free-standing (111) slab of monoclinic (P21/c) Hf₀.₅Zr₀.₅O₂ with 5 cation layers, Hf and Zr in alternate planes, with 1 HCl taken up on each face per 49 Å² cell
functional: r2SCAN on r2SCAN+rVV10 geometries
remark: not checked against measurements
γ_surf (mean of both faces, relative to the crystal and free HCl at 0 K): 0.79 J m-2
E_form from bulk monoclinic P21/c and free molecular HCl at 0 K: 242.0 meV per cation
mean HCl uptake energy per molecule, relative to the adsorbate-free film (negative if downhill): -1.892 eV

a free-standing (101) film of 5 cation layers cut from tetragonal (P42/nmc) HfO2, indexed on a 3.6 × 3.6 × 5.2 Å cell, at +3% biaxial strain, bare, held to its symmetry
functional: r2SCAN+rVV10
remark: not checked against measurements; keeps its phase only while its symmetry is held
γ_surf (mean of both faces, relative to the equally strained crystal): 1.78 J m-2
energy with respect to strain-free monoclinic bulk (P21/c): 695.9 meV per cation
E_rel with respect to the lowest minimum located for this film: 59 meV per cation
magnitude of the vacuum-level step across the film: 0.00 eV

unsupported (111) nanosheet of 5 cation layers taken from the cubic P-43m polymorph of ZrO₂, at +3% biaxial strain, bare, held to its symmetry
functional: PBEsol on r2SCAN+rVV10 geometries
remark: not checked against measurements; keeps its phase only while its symmetry is held
γ_surf (mean of both faces, relative to the equally strained crystal): 1.34 J m-2
energy with respect to strain-free monoclinic bulk (P21/c): 556.0 meV per cation
vacuum level step across the film (positive-polarization side minus negative-polarization side): 0.09 eV